Compound & Space group & Theory & ΔH_f [eV/atom] \\
\hline
SnSi2Ge3 & I-4m2 & MACE-MPA-0 (machine-learned potential) & 0.1 \\
AgCo7Ta4 & C2/m & revPBE & 0.0 \\